First-principles data

[HSE06] diamond-cubic Ge (space group Fd-3m), Al on Ge's site next to S on Ge's site, at the measured lattice, charge 0, spin 1/2, about C3v symmetry, nucleus: Ge with 4 Ge at 2.45 Å, 3.92 Å from the atom with the most spin, mean of 6 alike (remark: the cell is far too small for this state; sensitive to the k-mesh; rough, as it's sensitive to the k-mesh; the isotropic part lacks core polarization): ⁷³Ge hyperfine principal value A1 (ordered by increasing magnitude) = -18.3 MHz, ⁷³Ge principal hyperfine coupling constant of intermediate magnitude = -18.8 MHz, ⁷³Ge principal hyperfine coupling constant (largest in magnitude) = -20.1 MHz